Calculated properties

formula; case; theory; remark; result
reactant complex of the gas-phase protolysis Rh(Me-amd)(CO)2 + N2H4 → Rh(NH2NH)(CO)2 + HMe-amd; "singlet; HMe-amd: N,N'-dimethylacetamidine, Me-amd: N,N'-dimethylacetamidinate"; ωB97X-D3(BJ); -; "Rh-N bond length (bond that breaks during the reaction) 2.08 Å; rhodium-nitrogen bond order from Mayer analysis for the bond that the reaction breaks 0.44; H-N bond length (bond that breaks during the reaction) 1.05 Å; hydrogen-nitrogen bond order from Mayer analysis for the bond that the reaction breaks 0.89; d(Rh–N) for the bond formed by the reaction 2.12 Å; Mayer bond order of the Rh–N bond formed in the reaction 0.48"
protolytic cleavage of a ligand from RhF6 by (CH3)3CNH2 yielding Rh((CH3)3CNH)F5 and HF in the gas phase; -; ωB97X-D3(BJ); "a species has a lower, rearranged form; a species is a high-lying quartet, not what would really form"; "new Rh–N bond length in the first product 2.03 Å; MBO of the newly formed Rh–N bond in product 1 0.60; Hirshfeld stockholder charge on the first product's rhodium atom 0.86 e"